{"compound": "tetragonal (P42/nmc) HfO2 with Ca on 6.25% of the cation sites and compensating vacancies on 3.12% of the O sites", "system": "stress-free, one quasi-random Hf30Ca2O62 cell", "method": "LDA", "remark": "not checked against measurements; the tetragonal cell is distorted, and is tetragonal only on average", "mean optical permittivity": 5.04}
{"compound": "bulk Hf0.5Zr0.5O2 (orthorhombic, Pca2_1, No. 29)", "system": "ordered alloy, at +1% biaxial strain in its (001) plane", "method": "PBEsol on r²SCAN+rVV10 geometries", "remark": "not checked against measurements", "optical permittivity normal to (001)": 5.21}
{"compound": "O at the coincidence interface of Ir(111) with O-terminated α-quartz SiO2(0001)", "system": "one solute per 0.83 nm² of interface, lattice-matched at 13:4 surface cells with a 13.9° twist, mismatch strain of -0.4% and -0.4% taken up by SiO2", "method": "r2SCAN", "remark": "not checked against measurements; an idealized interface, with no sites tried inside the SiO2; the partner has distorted", "segregation energy from a substitutional site in bulk Ir (negative if bound) (most stable site) [eV]": -2.93}
{"compound": "electron-attachment-induced NO loss from gas-phase W(CO)2(NO) giving W(CO)2⁻", "method": "CCSD(T)//ωB97X-D3(BJ)", "remark": "not checked against measurements; some of this molecule's thresholds have a large triples correction", "thermochemical threshold energy at 0 K [eV]": 1.50}
{"compound": "the gas-phase dissociative ionization e⁻ + LaMe → La + CH3⁺ + 2 e⁻", "method": "ωB97M-V//ωB97X-D3(BJ)", "remark": "not checked against measurements; an atom's spin-orbit lowering may be too small", "thermochemical threshold energy at 0 K [eV]": 12.40}
{"compound": "bare Mo(110)", "system": "ordered monolayer of the carboxylic acid C9H18O2 (R-COOH → RCOO* + ½ H2, R = octyl), 4.09 molecules per nm², 2 per cell", "method": "BEEF-vdW on rev-vdW-DF2 geometries", "remark": "this kind of calculation missed its lab check; such changes were mostly too negative; a carboxylate has bent over, and binds through its carbon too", "change in work function on coating [eV]": -0.64}
{"compound": "α-cristobalite SiO2(101) surface with 4.9 single silanol groups per nm²", "system": "band of the O-H stretch of weakly hydrogen-bonded OH bonded to Si (one mode per cell) at the reacting site after the step O-H* + SiH3(NiPr2) → O-SiH3* + HNiPr2, 1.6 nm² surface cell", "method": "r²SCAN+rVV10", "remark": "the product may have lower forms", "mean length of the stretching bonds [Å]": 0.964, "Cartesian force constant between the bond's two atoms (along the bond) [eV/Å²]": 49.2, "hydrogen-bond length from H to O [Å]": 2.46}
{"compound": "CH3F adsorbate on PtSi(011) with Si termination, indexed with axes b < a < c", "method": "RPBE//rev-vdW-DF2", "remark": "the same calculation in rev-vdW-DF2 missed its lab check", "adsorption energy (negative if bound) [eV]": 0.08, "formation energy (against CH4(g), HF(g) and H2(g)) [eV]": 1.29}
{"compound": "CH3C(O)CHC(O)CO_ads on copper (111)", "method": "RPBE//rev-vdW-DF2", "remark": "the same calculation in rev-vdW-DF2 missed its lab check", "formation energy (against CH4(g), H2O(g) and H2(g)) [eV]": 9.69}
{"compound": "pseudomorphic Ta on Al(100)", "method": "RPBE", "remark": "the same calculation in r2SCAN+rVV10 missed its lab check on wetting", "energy per atom to add monolayer 1 from the unstrained bulk metal (negative if it wets) [eV]": 0.73, "energy per atom to add monolayer 2 from the unstrained bulk metal [eV]": 0.02, "energy per atom to add monolayer 3 from the unstrained bulk metal [eV]": 0.12, "change in surface energy from the first monolayer, against the bulk metal [J/m²]": 1.41, "binding energy per atom of the first monolayer against free atoms (positive if bound) [eV]": 6.75, "energy per atom to bury the first monolayer under the substrate's top layer [eV]": -0.92}
{"compound": "gas-phase dissociative ionization e⁻ + GaMe(hfac) → GaMe + hfac⁺ (rearranged) + 2 e⁻", "system": "hfac: hexafluoroacetylacetonato", "method": "ωB97M-V//ωB97X-D3(BJ)", "remark": "not checked against measurements", "thermochemical threshold energy at 0 K [eV]": 13.23}
{"compound": "Y-substituted wurtzite Al0.67Sc0.33N (16.7% cation-site substitution)", "system": "(0001) film, biaxial strain ε = -1%, one quasi-random cation arrangement in an Al24Sc16Y8N48 cell", "method": "r²SCAN+rVV10", "remark": "this method missed its lab check", "optical permittivity perpendicular to c": 5.39, "optical permittivity along c": 5.56}